## delafossite CoPdO2 in R-3m, #166
vdW-DF2 results
ΔEf: -1.1 eV per atom